First-principles data

Q: What does DFT-PBE give for MoW2Nb2 (space group C2/m)?
A: The density of states within about 0.2 eV of the Fermi level is 0.500 states/eV per atom.

Task: estimate the DFT-PBE result for V4Ta (space group C2/m).
Answer: density of states within about 0.2 eV of the Fermi level 1.650 states/eV per atom

Q: What does DFT-PBE give for the (110) surface of TiHfGe2Si2 (space group F222) (6.5-Å-thick slab)?
A: The density of states within about 0.2 eV of the Fermi level is 0.442 states/eV per atom.

Q: What does SCAN give for the (110) surface of MoIrO5 (space group Amm2) (6.8-Å-thick slab)?
A: The density of states within about 0.2 eV of the Fermi level is 0.292 states/eV per atom.

Q: What does DFT (r2SCAN) give for a (111) film of Mg2Sn (about 12 Å thick, with Hg for the outermost Mg)?
A: The density of states within about 0.2 eV of the Fermi level is 0.131 states/eV per atom.

Task: estimate the DFT-PBEsol result for 3R-CaSi2 (space group R-3m).
Answer: density of states within about 0.2 eV of the Fermi level 0.288 states/eV per atom and mean Fermi velocity 4.058 10⁵ m/s

Task: estimate the DFT-PBEsol result for a (10-10) film of TiCrSb2 (about 14 Å thick, with Bi for the outermost Sb).
Answer: density of states within about 0.2 eV of the Fermi level 0.562 states/eV per atom, spin polarisation near the Fermi level -2.95 % and largest spin moment on one atom 2.861 μB

Task: estimate the DFT-PBEsol result for the (0001) surface of alpha-magnesium metal (15.4-Å-thick slab) (remark: doubtful: the k-mesh, or the interpolation on it, may be too coarse).
Answer: density of states within about 0.2 eV of the Fermi level 0.460 states/eV per atom

Task: estimate the DFT (r2SCAN) result for Fe2Mn (space group I4/mmm).
Answer: density of states within about 0.2 eV of the Fermi level 1.156 states/eV per atom, mean Fermi velocity 2.876 10⁵ m/s, spin polarisation near the Fermi level 7.24 % and largest spin moment on one atom 2.647 μB

Task: estimate the r²SCAN+SOC result for a 2D form of MoWTe4 (space group Pmn21) (1L).
Answer: density of states within about 0.2 eV of the Fermi level 0.158 states/eV per atom

Q: What does DFT-PBEsol give for the (0001) surface of TaGe2 (space group P6222) (6.7 Å film)?
A: The density of states within about 0.2 eV of the Fermi level is 0.939 states/eV per atom.

Q: What does DFT (LDA) give for PbTh (space group R-3m)?
A: The density of states within about 0.2 eV of the Fermi level is 0.862 states/eV per atom and the mean Fermi velocity is 4.771 10⁵ m/s.

Task: estimate the DFT-PBE result for the (010) surface of Sn8AuPd (space group C222) (17.7-Å-thick slab).
Answer: density of states within about 0.2 eV of the Fermi level 0.463 states/eV per atom

Task: estimate the DFT-PBEsol result for the (10-10) surface of Pb5Sb (space group R32) (3.4-Å-thick slab) (remark: doubtful).
Answer: density of states within about 0.2 eV of the Fermi level 0.531 states/eV per atom

Task: estimate the DFT-PBEsol result for Ge3C (space group P63mc).
Answer: density of states within about 0.2 eV of the Fermi level 0.183 states/eV per atom

Q: What does DFT-PBEsol give for the (11-20) surface of TiZrN2 (space group P-6m2) (7.6-Å-thick slab)?
A: The density of states within about 0.2 eV of the Fermi level is 0.560 states/eV per atom.